Computed values

* MgMnVO<sub>4</sub> (Imma): DFT-r2SCAN E<sub>form</sub> -2.57 eV/atom